Simulation summary

Within transition-state theory on r2SCAN+rVV10, the reaction Si2H6(g) → Si2H5* + H* (dissociative adsorption; Si2H5 goes to the Ge rest atom and H to the Ge adatom) at an adatom and the nearest rest atom (bare Ge and bare Ge) on 2×2 adatom structure of clean Ge(111) (1.66 nm² cell) (remark: this method missed its lab check on barriers; a lower path may exist) is found to have a log₁₀ of the rate of crossing the barrier from the gas, per free site, in s⁻¹, at p = 1 Torr and T = 300 °C of -1.9, a log₁₀ of the rate of crossing the barrier from the gas, per free site, in s⁻¹, at p = 1 Torr and T = 400 °C of -1.3, a log₁₀ of the rate of crossing the barrier from the gas, per free site, in s⁻¹, at p = 1 Torr and T = 500 °C of -0.9, a common logarithm of the rate constant in s⁻¹ for the adsorbed reactant to cross the barrier at 300 °C of 4.9, a common logarithm of the rate constant in s⁻¹ for the adsorbed reactant to cross the barrier at 400 °C of 5.8 and a common logarithm of the rate constant in s⁻¹ for the adsorbed reactant to cross the barrier at 500 °C of 6.5.

The reaction O-Si(nPr)Cl2* + H2O → O-Si(nPr)Cl(OH)* + HCl (co-reactant's ligand exchange; following O-H* + Si(nPr)Cl3 → O-Si(nPr)Cl2* + HCl; the grafted Si is bonded to one O of the surface) on α-cristobalite SiO2(101) with 4.9 single silanols per nm² (1.63 nm² cell) was studied in transition-state theory on RPBE//r2SCAN+rVV10 (remark: r2SCAN+rVV10 missed its lab check on barriers), where its log₁₀ of the rate of crossing the barrier from the gas, per free site, in s⁻¹, at p = 1 Torr and T = 100 °C equals -6.5, its log₁₀ of the rate of crossing the barrier from the gas, per free site, in s⁻¹, at p = 1 Torr and T = 200 °C equals -4.8, its log₁₀ of the rate of crossing the barrier from the gas, per free site, in s⁻¹, at p = 1 Torr and T = 300 °C equals -3.7 and its log₁₀ of the rate of crossing the barrier from the gas, per free site, in s⁻¹, at p = 1 Torr and T = 400 °C equals -2.9.

The reaction C2H2(g) → C2H2* (addition to dangling bonds; one C atom bonds to each site) at two top atoms that surface each other across a trough (bare Ge and bare Ge) on Si(110) with H termination away from the reaction site (1.25 nm² cell) was studied in transition-state theory on r2SCAN+rVV10 (remark: this method missed its lab check on barriers; a lower path may exist), where its log₁₀ of the rate of crossing the barrier from the gas, per free site, in s⁻¹, at p = 1 Torr and T = 400 °C equals 4.4, its log₁₀ of the rate of crossing the barrier from the gas, per free site, in s⁻¹, at p = 1 Torr and T = 600 °C equals 4.4, its log₁₀ of the rate of crossing the barrier from the gas, per free site, in s⁻¹, at p = 1 Torr and T = 800 °C equals 4.4 and its log₁₀ of the rate of crossing the barrier from the gas, per free site, in s⁻¹, at p = 1 Torr and T = 1000 °C equals 4.5.

Within transition-state theory on rev-vdW-DF2//r2SCAN+rVV10, the reaction SiH4(g) → SiH3* + H* (dissociative adsorption; SiH3 goes to the C atom and H to the Si atom) at two bonded surface atoms (bare Si and bare C) on otherwise H-terminated 4H-SiC(11-20) (1.07 nm² cell) (remark: r2SCAN+rVV10 missed its lab check on barriers) is found to have a log₁₀ of the rate of crossing the barrier from the gas, per free site, in s⁻¹, at p = 1 Torr and T = 1100 °C of 2.7, a log₁₀ of the rate of crossing the barrier from the gas, per free site, in s⁻¹, at p = 1 Torr and T = 1350 °C of 2.7 and a log₁₀ of the rate of crossing the barrier from the gas, per free site, in s⁻¹, at p = 1 Torr and T = 1600 °C of 2.8.

The etch step (*O)2(*SiH)SiH + HCl(g) → (*O)2SiHCl + *SiH2 (HCl breaking the Si-Si dimer bond; O inserted in two of its back bonds) on Si(100)-(2×1), with one H on each dimer atom (1.18 nm² cell) was studied in transition-state theory on HSE06-D3(BJ)//r2SCAN+rVV10 (remark: r2SCAN+rVV10 missed its lab check on barriers), where its log10 of the rate per vacant site in s⁻¹ for barrier crossing from the gas phase, 1 Torr and 25 °C equals -16.1, its log10 of the rate per vacant site in s⁻¹ for barrier crossing from the gas phase, 1 Torr and 250 °C equals -7.9, its log10 of the rate per vacant site in s⁻¹ for barrier crossing from the gas phase, 1 Torr and 600 °C equals -3.4 and its lg(k/s⁻¹) at 25 °C, reactant already adsorbed equals -9.5.

The ligand transfer F* + SiHCl(CH3)2 → Cl* + SiHF(CH3)2, which hands Cl to a top Ga atom (originally bonded to 5 F) on GaF3(01-12) at its fivefold site (2.01 nm² cell) was studied in transition-state theory on RPBE//r2SCAN+rVV10 (remark: r2SCAN+rVV10 missed its lab check on barriers), where its log10 of the rate per vacant site in s⁻¹ for barrier crossing from the gas phase, 1 Torr and 250 °C equals -5.6 and its log10 of the rate per vacant site in s⁻¹ for barrier crossing from the gas phase, 1 Torr and 350 °C equals -4.7.

Within transition-state theory on RPBE//r2SCAN+rVV10, the reaction O-AlCl2* + H2O → O-AlCl(OH)* + HCl (co-reactant's ligand exchange; following O-H* + AlCl3 → O-AlCl2* + HCl; the grafted Al is bonded to one O and one OH of the surface) on non-crystalline InGaZnO<sub>4</sub> with 6.9 surface OH per nm² (1.16 nm² cell) (remark: r2SCAN+rVV10 missed its lab check on barriers; a higher saddle may lie on the way; one patch of a glass that a learned potential made; the barrier may be largely the molecule's release from another site; the products lie above the transition state) is found to have a log₁₀ of the rate of crossing the barrier from the gas, per free site, in s⁻¹, at p = 1 Torr and T = 100 °C of -6.5, a log₁₀ of the rate of crossing the barrier from the gas, per free site, in s⁻¹, at p = 1 Torr and T = 200 °C of -4.8, a log₁₀ of the rate of crossing the barrier from the gas, per free site, in s⁻¹, at p = 1 Torr and T = 300 °C of -3.6, a log₁₀ of the rate of crossing the barrier from the gas, per free site, in s⁻¹, at p = 1 Torr and T = 400 °C of -2.8, a common logarithm of the rate constant in s⁻¹ for the adsorbed reactant to cross the barrier at 100 °C of 1.3 and a common logarithm of the rate constant in s⁻¹ for the adsorbed reactant to cross the barrier at 200 °C of 3.7.

Within transition-state theory on RPBE//r2SCAN+rVV10, the etch step CH3Cl(g) → CH3 (on 1 O) + Cl (on 1 Ti) (CH3Cl breaking its C-Cl bond) on clean TiO<sub>2</sub>-terminated (001) surface of tetragonal SrTiO<sub>3</sub> (1.21 nm² cell) (remark: not checked against measurements) is found to have a log10 of the rate per vacant site in s⁻¹ for barrier crossing from the gas phase, 1 Torr and 25 °C of -24.9, a log10 of the rate per vacant site in s⁻¹ for barrier crossing from the gas phase, 1 Torr and 250 °C of -13.7 and a log10 of the rate per vacant site in s⁻¹ for barrier crossing from the gas phase, 1 Torr and 600 °C of -7.5.

Within transition-state theory on rev-vdW-DF2//r2SCAN+rVV10, the ligand transfer F* + SiHCl(CH3)2 → Cl* + SiHF(CH3)2, which hands Cl to a top Zr atom (originally bonded to 6 F) on β-ZrF4(100) (1.54 nm² cell) (remark: r2SCAN+rVV10 missed its lab check on barriers) is found to have a log10 of the rate per vacant site in s⁻¹ for barrier crossing from the gas phase, 1 Torr and 150 °C of -2.3, a log10 of the rate per vacant site in s⁻¹ for barrier crossing from the gas phase, 1 Torr and 250 °C of -1.9, a log10 of the rate per vacant site in s⁻¹ for barrier crossing from the gas phase, 1 Torr and 350 °C of -1.6, a lg(k/s⁻¹) at 150 °C, reactant already adsorbed of 2.0, a lg(k/s⁻¹) at 250 °C, reactant already adsorbed of 3.8 and a lg(k/s⁻¹) at 350 °C, reactant already adsorbed of 5.1.

The reaction H2(g) + Cl* → H* + HCl(g) (exchange with a surface group; the two bonds swap partners) at a surface Si atom on Cl-covered Si(001)-2×1, with one P atom just under the site (2.36 nm² cell) was studied in transition-state theory on r2SCAN+rVV10 (remark: not checked against measurements), where its log₁₀ of the rate of crossing the barrier from the gas, per free site, in s⁻¹, at p = 1 Torr and T = 400 °C equals -10.6, its log₁₀ of the rate of crossing the barrier from the gas, per free site, in s⁻¹, at p = 1 Torr and T = 600 °C equals -7.2, its log₁₀ of the rate of crossing the barrier from the gas, per free site, in s⁻¹, at p = 1 Torr and T = 800 °C equals -5.0 and its log₁₀ of the rate of crossing the barrier from the gas, per free site, in s⁻¹, at p = 1 Torr and T = 1000 °C equals -3.5.

The etch step ClF3(g) → ClF2 (near the surface, with no covalent bond to it) + F (on 1 S), where the ClF2 is held as an anion (ClF3 breaking its Cl-F bond) on monolayer MoS2 (1.40 nm² cell) was studied in transition-state theory on r2SCAN+rVV10 (remark: not checked against measurements), where its log10 of the rate per vacant site in s⁻¹ for barrier crossing from the gas phase, 1 Torr and 25 °C equals 1.0, its log10 of the rate per vacant site in s⁻¹ for barrier crossing from the gas phase, 1 Torr and 250 °C equals 1.5, its log10 of the rate per vacant site in s⁻¹ for barrier crossing from the gas phase, 1 Torr and 600 °C equals 2.0, its lg(k/s⁻¹) at 25 °C, reactant already adsorbed equals 6.2, its lg(k/s⁻¹) at 250 °C, reactant already adsorbed equals 9.0 and its lg(k/s⁻¹) at 600 °C, reactant already adsorbed equals 10.5.

Within transition-state theory on ωB97M-V//r2SCAN+rVV10 with a CCSD(T) cluster correction, the reaction N-GaMe2* + NH3 → N-GaMe(NH2)* + CH4 (co-reactant's ligand exchange; following N-H* + GaMe3 → N-GaMe2* + CH4; the grafted Ga is bonded to one N and one NH2 of the surface) on β-Si3N4(0001) with 6.0 NH2 and 6.0 NH per nm² (1.50 nm² cell) (remark: r2SCAN+rVV10 missed its lab check on barriers) is found to have a log₁₀ of the rate of crossing the barrier from the gas, per free site, in s⁻¹, at p = 1 Torr and T = 100 °C of -13.3, a log₁₀ of the rate of crossing the barrier from the gas, per free site, in s⁻¹, at p = 1 Torr and T = 200 °C of -9.6, a log₁₀ of the rate of crossing the barrier from the gas, per free site, in s⁻¹, at p = 1 Torr and T = 300 °C of -7.2, a log₁₀ of the rate of crossing the barrier from the gas, per free site, in s⁻¹, at p = 1 Torr and T = 400 °C of -5.4, a common logarithm of the rate constant in s⁻¹ for the adsorbed reactant to cross the barrier at 100 °C of -8.2 and a common logarithm of the rate constant in s⁻¹ for the adsorbed reactant to cross the barrier at 200 °C of -3.5.

Within transition-state theory on HSE06-D3(BJ)//r2SCAN+rVV10, the ligand transfer F* + SiCl2(CH3)2 → Cl* + SiFCl(CH3)2, which hands Cl to a top Al atom (originally bonded to 2 O and 2 F) on amorphous Al<sub>2</sub>O<sub>3</sub> (7.2 F nm⁻²) (1.11 nm² cell) (remark: r2SCAN+rVV10 missed its lab check on barriers; one patch of a glass that a learned potential made; the barrier may be largely the molecule's release from another site; the surface is metastable, as it has a lower form) is found to have a log10 of the rate per vacant site in s⁻¹ for barrier crossing from the gas phase, 1 Torr and 150 °C of -0.9, a log10 of the rate per vacant site in s⁻¹ for barrier crossing from the gas phase, 1 Torr and 250 °C of -0.8, a log10 of the rate per vacant site in s⁻¹ for barrier crossing from the gas phase, 1 Torr and 350 °C of -0.6, a lg(k/s⁻¹) at 150 °C, reactant already adsorbed of 1.6, a lg(k/s⁻¹) at 250 °C, reactant already adsorbed of 3.5 and a lg(k/s⁻¹) at 350 °C, reactant already adsorbed of 4.9.